## GaN (10-10) face with all top gallium sites singly occupied by OH and all top nitrogen sites singly occupied by hydrogen, surface Ga atom (bonded to O and 3 N; 1.7 Å below the surface's top heavy atom; one of 6 alike)
r2SCAN+rVV10 results
bond length Ga-O: 1.82 Å
shortest bond length Ga-N: 1.94 Å
longest bond length Ga-N: 1.95 Å